First-principles data

## MFM capacitor at V = 0 (film: Pca21 Hf₀.₅Zr₀.₅O₂ (001), both electrodes: TiN (111) with Ti termination), 8 cation planes thick, ordered alloy, rock-salt TiN strained to fit the film, abrupt single-domain model, polarization counted from cubic fluorite, with 1/2 F added for each outermost cation at its top interface, polarized away from the top interface
spin-polarized r2SCAN+rVV10 on geometries relaxed without spin results
remark: not checked against measurements; the reference film became distorted at an interface; includes any change in the interface's reconstruction
energy change from the stoichiometric interface (relative to F2 at 0 K, uncorrected): -4.83 eV per F added

## short-circuited Mo(110)/Hf₀.₅Zr₀.₅O₂(001)/Mo(110) capacitor with a polar Pca2_1 film, 8 cation planes thick, ordered alloy, bcc Mo strained to fit the film, abrupt single-domain model, polarization counted from cubic fluorite, with 1/2 F added for each outermost cation at its top interface, polarized away from the top interface
LDA on r2SCAN+rVV10 geometries results
remark: not checked against measurements; includes any change in the interface's reconstruction
energy change from the stoichiometric interface (relative to F2 at 0 K, uncorrected): -4.19 eV per F added

## a shorted capacitor of wurtzite Al0.67Sc0.33N (0001) between Al(111) electrodes, 8 cation planes thick, ordered alloy with zigzag chains of the rarer cation, fcc Al strained to fit the film, abrupt single-domain model, with 1/3 F added for each outermost cation at its top interface, polarized toward the top interface
PBEsol on r2SCAN+rVV10 geometries results
remark: not checked against measurements; an electrode reconstructed; an electrode reconstructed in the reference capacitor; includes any change in the interface's reconstruction
energy change from the stoichiometric interface (relative to F2 at 0 K, uncorrected): -3.91 eV per F added